Calculated properties

With DFT-PBE, we obtain for MgZn3Si4N8 (R-3m, No. 166) a formation energy of -0.46 eV/atom. Calculations on Ge2Si (Cmcm, No. 63) with PET-OMat-S (machine-learned potential) yield a formation energy of 0.02 eV/atom. With SevenNet-0 (machine-learned potential), we obtain for TiMoGe2Si2 (F222, No. 22) a formation energy of -0.43 eV/atom. With DFT-PBE, we obtain for Sn2GeSiO8 (Imm2, No. 44) (remark: doubtful: it includes the strain energy of another functional's geometry) a formation energy of -1.76 eV/atom.